Computed values

SiH<sub>2</sub>SiH<sub>2</sub>* dissociation to 2 SiH<sub>2</sub>* on Mo(111) | harmonic transition-state theory on rev-vdW-DF2 (remark: this method missed its lab check on barriers; the barrier may be too low, as DFT didn't follow the whole path; the saddle is mainly another motion than the bond's breaking) | log10 of the forward rate constant in s⁻¹ at 200 °C 6.9 | log10 of the forward rate constant in s⁻¹ at 300 °C 8.0 | log10 of the forward rate constant in s⁻¹ at 400 °C 8.8 | log10 k<sub>b</sub> (s⁻¹ per site, unit coverages) at 300 °C -4.0
beta-Ga<sub>2</sub>O<sub>3</sub> (C2/m, no. 12), V<sub>Ga</sub> defect, 4-fold O-coordinated Ga site, mean distance 1.84 Å, total magnetic moment 1 μB for q = -2 and 0 μB for q = -3, metastable configuration for q = -2 | DD-r2SCAN (remark: one charge is never the lowest (negative U)) | (3-/2-) triple acceptor level above the valence band 2.61 eV | (3-/2-) triple acceptor level below the conduction band 2.93 eV
Ta3N5 (Cmcm), Zr on Ta's site, on the 4c site with 6 N neighbours at a mean 2.08 Å | DD-RSH-CAM (remark: less sure for a partly filled d or f shell; this method missed its lab check) | (-/3+) transition level above the valence band 0.86 eV | (-/3+) transition level below the conduction band 1.44 eV
Si(110) with a single hydrogen atom chemisorbed on each first-layer silicon atom, etch step (*Si)(*SiH)2SiH + HBr(g) → (*Si)(*SiH)2SiBr + H2(g) (HBr replacing H), cell area 1.25 nm² | HSE06-D3(BJ)//r2SCAN+rVV10 with a ωB97M-V cluster correction (remark: not checked against measurements) | adsorption energy E<sub>ads</sub> before reaction (negative = exothermic) -0.12 eV | energy of the separated products relative to the separated reactants -0.90 eV | final-state energy relative to the separated reactants (products still adsorbed) -0.18 eV
Si<sub>3</sub>N<sub>4</sub> (amorphous, rearranged, with NH<sub>2</sub> and NH), one impact of a neutral 15 eV Ar atom, incident along the normal, on a line that passes 1.12 Å from N 4.2 Å below the top and 0.41 Å from Si 5.2 Å below the top, slab at 0 K | r2SCAN molecular dynamics (remark: not checked against measurements; the total energy wasn't well conserved; one trajectory, not a mean; a learned potential made the glass) | kinetic energy of the reflected argon atom 2.84 eV | E<sub>f</sub>/E<sub>i</sub> of the scattered Ar 18.9 %
gaseous B(iPr)Cl2⁺, doublet, cation of: dichloro(isopropyl)borane | ωB97X-D3(BJ) | Hirshfeld charge of the boron atom 0.25 e | net charge on the isopropyl ligand from Hirshfeld population analysis 0.51 e | min. signed Hirshfeld charge on one Cl atom 0.12 e | maximum Cl partial atomic charge (Hirshfeld) 0.13 e | net Hirshfeld spin population at the B site 0.18 | Hirshfeld spin population on the isopropyl ligand 0.61
monoclinic HfO2 (P21/c), interstitial C, net spin 1 μB at charge -3 and 0 μB at charge -4, in a metastable form at charge -4 | HISS (remark: one charge is never the lowest (negative U); the same atoms are lower as another defect; this method missed its lab check) | (4-/3-) transition level above the valence band 5.19 eV | (4-/3-) transition level below the conduction band 1.39 eV
Ru1 Si1 (Pm-3m, no. 221), freestanding 0.62-nm-thick (110)-oriented thin film, conduction along [001] at 300 K, 3 atomic planes thick | RPBE on rescaled r2SCAN geometries (remark: not checked against measurements) | width-normalized ballistic conductance 7.70 G₀/nm | area-specific ballistic conductance G<sub>bal</sub>/A 0.954 ×10¹⁵ S/m² | ratio of ballistic conductance per cross-sectional area to that of the bulk 2.15 | bulk-normalized conductivity (CRTA, same τ as bulk) 1.16
amorphous multicomponent oxide with In, Ga and Zn cations in a mole ratio of 2:2:1, O atom (of a hydroxyl; neighbours Zn at 2.00 Å (which has 4 O), In at 2.18 Å (6 O); H at 0.976 Å; 0.98 Å from the defect) at interstitial H (charge +1; as a hydroxyl; nearest metals Zn at 2.4 Å, Zn at 2.4 Å, In at 2.7 Å, In at 3.4 Å and Ga at 3.5 Å), smeared by 1 eV, energy axis anchored to the peak position measured for ZnO | r2SCAN with half a core hole (remark: not checked against measurements; a learned potential made the glass) | maximum cross-section σ<sub>max</sub> of the 1st of 2 O K-edge absorption peaks 1.53 Mb | O K-edge absorption cross section at the 2nd of 2 peaks 0.41 Mb
NH<sub>3</sub> on Al/Sc-terminated Al<sub>3</sub>Sc(111) | detailed balance with unit sticking on RPBE//rev-vdW-DF2 (remark: the same calculation in rev-vdW-DF2 missed its lab check on binding energies) | log10(k<sub>d</sub>/s⁻¹) for desorption at 200 °C 9.0 | log10(k<sub>d</sub>/s⁻¹) for desorption at 300 °C 10.0 | log10(k<sub>d</sub>/s⁻¹) for desorption at 400 °C 10.7
O vacancy near the amorphous Al<sub>2</sub>O<sub>3</sub>/amorphous InGa<sub>3</sub>Zn<sub>2</sub>O<sub>8</sub> interface, layer: amorphous InGa<sub>3</sub>Zn<sub>2</sub>O<sub>8</sub>, distance from interface 1: 4.9 Å, bonded atoms: 1 Ga + 1 In + 1 Zn, Fermi level: VBM of a-InGa<sub>3</sub>Zn<sub>2</sub>O<sub>8</sub>, reference: O<sub>2</sub> molecules | DFT (r2SCAN) (remark: one site in one model; not checked against measurements) | formation energy, charge state +1 1.86 eV | formation energy, charge state 0 3.68 eV
clean Ru(0001), reaction Ru(chd)(CO)3 → C9H7O3Ru* + H* (by C-H scission; Ru(chd)(CO)3 = tricarbonyl(1,3-cyclohexadiene)ruthenium) at a full inhibitor layer of butanal (bound by butanal → C4H7O* + ½ H2; 3.8 per nm²), lateral cell area 1.57 nm², under 10 Pa of gas | transition-state theory on r2SCAN+rVV10 (remark: not checked against measurements; the inhibitors move aside, over an unknown barrier; with estimated vibrations) | log10(ν / s⁻¹) of the reaction out of the adsorbed state at 250 °C 10.2 | log10 of the rate constant from the adsorbed state in s⁻¹ at 250 °C -0.9
Sr-site-substituted SrTiO<sub>3</sub> in the perovskite structure (1 Ba per 4 f.u.), (001) film at -1% biaxial strain, space group Cmm2, pseudocubic axes a ≤ b, single domain at 0 K and fixed strain | DFT (LDA) (remark: the same calculation in r2SCAN+rVV10 missed its lab check; for one orientation of the dopants; seems to include a switch that may be irreversible; the cell is polar, so this may be a frozen ferroelectric's response; omits the quantum motion that keeps real SrTiO3 non-polar) | effective out-of-plane k value over ±1 MV/cm 309 | electric-field-induced polarisation at 1 MV/cm along the stiffer of the two film-normal directions 7.45 μC/cm2 | energy density ∫E dP on charging to 1 MV/cm in the stiffer of the two out-of-plane directions 3.48 J/cm³
clean NiAl(110) surface, surface Ni atom (bonded to 6 Al and 3 Ni, and to O of the adsorbate; 0.2 Å below the adsorbate-free surface's top heavy atom; one of 2 alike) beside intact adsorbed O3, at a coverage of 1.08/nm² | RPBE ΔSCF on r2SCAN+rVV10 geometries (remark: its lab check passed, but had no case like this; at best metastable, as a reacted form is lower) | Ni 2p3/2 core-level binding energy relative to E<sub>F</sub> (calibrated against one experimental peak) 852.49 eV | ΔE<sub>B</sub>(Ni 2p3/2) relative to the substrate line -0.38 eV
Al3 Ca1 Pd2 (P6/mmm, no. 191), relaxed using the r2SCAN functional | PBEsol + Boltzmann transport with a constant mean free path (remark: the same calculation in r2SCAN missed its lab check) | Hall carrier density at 295 K from the absolute value of the average Hall coefficient 9.81 ×10²² cm⁻³ | Hall mobility at 295 K divided by the mean free path in nm 0.371 cm² V⁻¹ s⁻¹
zinc-blende SiGe (F-43m, no. 216), vanadium at an interstitial site, alloy with ordered site occupancies, in the most stable geometry found along its diffusion pathway | DFT-PBEsol (remark: a doubtful electronic state; not checked against measurements) | relaxation volume at charge +2, Fermi level at the top of the valence band 8.1 Å³ | trace of the relaxation volume tensor for q = +2, E<sub>F</sub> at the CBM 1.9 Å³